DFT results

| Formula | Symmetry | System | Method | Surface formation energy [J m-2] |
|---|---|---|---|---|
| CaTi5O11 | No. 62 | (110) surface, O termination above half a layer of Ti, 3 O, Ti, O, CaO2, Ti, half a layer of Ti, O, 2 O, Ti and O | r²SCAN | 1.3 |
| Y2MgHfO6 | No. 14 | (010) surface, 2 O termination above YO | r²SCAN | 1.5 |
| LiSrBS3 | Pnma | (100) surface, ending in half a plane of Li over S | r²SCAN | 0.5 |
| hexagonal Sc3In | No. 194 | (10-10) surface, ScIn termination above 2 Sc | r²SCAN | 1.3 |
| orthorhombic PtSi | Pnma | (100) surface, ending in Si over 2 Pt | r²SCAN | 1.6 |
| YCrB4 | No. 55 | (010) surface, 2 B termination above Y | r²SCAN | 3.0 |
| Bi(TeO3)I | No. 14 | (210) surface, TeO (out of BiTeO2) termination above half a layer of O, Te, half a layer of I, O, half a layer of O, half a layer of I, half a layer of O, BiO (out of BiTeO2) and Bi | r²SCAN+rVV10 | 0.3 |
| B2 ScIr | No. 221 | (110) surface, ScIr termination above ScIr | r²SCAN | 2.1 |
| MgPd5Te | No. 123 | (100) surface, half a layer of MgPd2 termination above Pd3Te | r²SCAN | 1.3 |
| YRuB2 | No. 62 | (101) surface, YRu termination above Y | r²SCAN | 1.8 |
| HfTi2Pt4Sb4 | No. 121 | (001) surface, half a layer of HfSb2 termination above 2 Pt | r²SCAN | 1.7 |
| La4GeBiTe2 | No. 10 | (111) surface, La termination above La2GeBiTe2 | r²SCAN+rVV10 | 0.7 |
| Pd5B2 | No. 15 | (110) surface, half a layer of Pd termination above PdB | r²SCAN | 1.7 |
| As2SeS2 | No. 14 | (101) surface, AsSeS termination above As2S2 | r²SCAN+rVV10 | 0.3 |
| La6PtAg5 | Cmmm | (100) surface, ending in La6PtAg5 over La6PtAg5 | r²SCAN | 0.8 |
| UTe4Br5 | No. 2 | (001) surface, Br termination above Br and Br | r²SCAN+rVV10 | 0.1 |
| β-niobium subcarbide | No. 162 | (0001) surface, half a layer of C termination above 3 Nb | r²SCAN | 3.2 |
| Ca2MgSi2O7 | P-421m | (100) surface, ending in O over Ca | r²SCAN | 1.4 |
| Chevrel-phase Mo3Se4 | - | (11-20) surface, Se termination above Se | r²SCAN | 0.4 |
| Y2AlCrO6 | P21/c | (11-3) surface, ending in O over 3 O | r²SCAN+U | 1.7 |
| strontium gallate (SrGa2O4) | No. 14 | (001) surface, 3 O termination above O | r²SCAN | 1.4 |
| Ba2Cd(BO3)2 | No. 12 | (20-1) surface, O termination above B | r²SCAN | 0.8 |
| NbNiGe | No. 62 | (001) surface, Nb termination above Ge | r²SCAN | 2.5 |
| Ba2InO3F | No. 129 | (001) surface, F termination above Ba | r²SCAN | 0.4 |
| ScRhGa2 | No. 63 | (001) surface, Ga termination above ScRh | r²SCAN | 1.6 |
| Sr6YGa(BO3)6 | No. 148 | (3-2-12) surface, O termination above O and 2 O | r²SCAN | 0.9 |
| olivine-type CaYGaO4 | Pnma | (301) surface, ending in O over O and Ga | r²SCAN | 1.2 |
| CaNiSiN | No. 129 | (100) surface, CaNiSiN termination above CaNiSiN | r²SCAN | 1.6 |
| Y4Si2O7S3 | No. 141 | (001) surface, half a layer of S termination above 4 O | r²SCAN | 0.8 |
| La5Nb2O12 | No. 12 | (11-2) surface, O termination above NbO4 | r²SCAN | 0.7 |
| Ba3In2O5F2 | No. 139 | (001) surface, F termination above Ba | r²SCAN | 0.3 |
| SrP7 | No. 14 | (10-2) surface, Sr termination above P | r²SCAN | 0.4 |